DFT results

bare InP(110), surface In atom (bonded to 3 P, and to O of the adsorbate; 0.5 Å below the adsorbate-free surface's top heavy atom) beside intact adsorbed acetylacetone (enol), coverage 0.68 per nm²
functional: PBEsol ΔSCF on r²SCAN+rVV10 geometries
remark: its lab check passed, but had no case like this; its calibration, in a metal, may not carry over
In 3d5/2 core-level binding energy (CLBE, from the surface's pre-adsorption vacuum level, aligned to one measured peak): 449.27 eV

hydroxylated bixbyite In2O3(111), with 3.4 bridging OH per nm², surface In atom (bonded to 5 O, and to N of the adsorbate; 1.0 Å below the adsorbate-free surface's top heavy atom) beside the adsorbed product of the step O-H* + Hf(NEtMe)4 → O-Hf(NEtMe)3* + HNEtMe, coverage 0.56 per nm²
functional: HSE06 ΔSCF on r²SCAN+rVV10 geometries
remark: its lab check passed, but had no case like this; its calibration, in a metal, may not carry over; the product may have lower forms
In 3d5/2 core-level binding energy (CLBE, from the surface's pre-adsorption vacuum level, aligned to one measured peak): 448.26 eV

non-crystalline InGaZnO$_4$ carrying 6.9 OH per nm² of surface, surface In atom (bonded to 4 O, and to Cl of the adsorbate; 1.3 Å below the adsorbate-free surface's top heavy atom) beside intact adsorbed TiCl4, θ = 0.86 nm⁻²
functional: PBEsol ΔSCF on r²SCAN+rVV10 geometries
remark: its lab check passed, but had no case like this; one small patch, and a learned potential made the glass; the surface is metastable, as it has a lower form; its calibration, in a metal, may not carry over; a bond of the surface opens
In 3d5/2 core-level binding energy (CLBE, from the surface's pre-adsorption vacuum level, aligned to one measured peak): 449.51 eV